First-principles data

We ran PBEsol on the (100) face of CdSnWO6 (cadmium tin tungsten oxide) (space group P4_2nm) (film thickness 4.8 Å) and found that its valence band maximum below the vacuum level is 7.37 eV.
We ran LDA on TaSn2TiSe3S5 (space group Pm) and found that its density of states within about 0.4 eV of the Fermi energy is 0.305 states/eV per atom.
We ran r2SCAN-L on a neutral indium-on-copper antisite (InCu) (site 2 of 2) in Cu-In-Ga compound Cu6InGa (space group P-6m2) (24 atoms per supercell, pure elements as reference) (remark: doubtful: it includes the strain energy of another functional's geometry) and found that its energy of formation is 1.05 eV.
We ran r2SCAN+rVV10 on the (001) surface of SrCrO4 (space group I41/a) (9.2 Å film) and found that its valence band maximum below the vacuum level is 7.30 eV.
We ran PBEsol on the (100) Ag2GeS3 surface (space group Imm2) (film thickness 7.6 Å) and found that its valence band maximum below the vacuum level is 5.58 eV.
We ran vdW-DF-cx on Pt2NiSi4 (platinum nickel silicide) (space group R-3m) (remark: doubtful: it includes the strain energy of another functional's geometry) and found that its ΔE_f is -0.48 eV per atom.
When a neutral vacant phosphorus site (VP) (site 2 of 2) in Nb2AsP (space group Cm) (24 atoms per supercell) is calculated with r²SCAN, the calculated HOMO-LUMO energy gap ΔE_HL is 0.000 eV.
We ran PBEsol on Sn2SeS (space group Pm) (remark: doubtful: it includes the strain energy of another functional's geometry) and found that its enthalpy of mixing ΔH_mix from the Cmcm end members SnSe and SnS is 8.400 meV atom⁻¹.
When the (010) surface of ScIn4N5 (space group Cm) (5.3 Å film) is calculated with HISS, the EA is 3.63 eV.
When the Fe-Co-Pd compound Fe5CoPd4 (space group Pmmm) is calculated with r²SCAN, the calculated bandgap is 0.00 eV.
When a neutral selenium-on-sulfur antisite (SeS) in W2SSeTe2 (space group P3m1) (24 atoms per supercell) is calculated with r²SCAN, the calculated largest E_g near the Fermi energy is 0.414 eV and the calculated HOMO-LUMO energy gap ΔE_HL is 0.414 eV.
We ran PBEsol on the (010) Zn4HgS4Se surface (space group Imm2) (film thickness 7.8 Å) and found that its valence band maximum below the vacuum level is 5.64 eV.
When a neutral barium-on-calcium antisite (BaCa) in Ba-Ca compound Ba7Ca (space group Fm-3m) (32 atoms per supercell) is calculated with r²SCAN, the mean radial displacement of the defect's first coordination shell (positive outward) is 0.109 angstrom and the largest atomic shift in the host crystal is 0.109 angstrom.
We ran PET-OMat-S (machine-learned potential) on the Ni-Au-Sn compound NiAuSn6 (space group R-3) and found that its average volume per atom is 24.5 Å³/atom.
We ran r2SCAN+rVV10 on ScZn3InO6 (space group R3m) and found that its calculated largest E_g near the Fermi energy is 1.820 eV and its calculated HOMO-LUMO energy gap ΔE_HL is 1.820 eV.
When the (100) face of Cu-Zn-Al compound Cu4Zn4Al (space group I4/mmm) (film thickness 7.8 Å) is calculated with HSE06 (remark: doubtful: it includes the strain energy of another functional's geometry), the surface formation energy is 1.27 J/m².